trigonal BaFeGaO₄ in P321
functional: r2SCAN+U
maximum local magnetic moment: 3.67 μ_B
spontaneous magnetization: 0.00 T
energetic preference for ferromagnetism over the lowest-lying alternative ordering: -236 meV per magnetic atom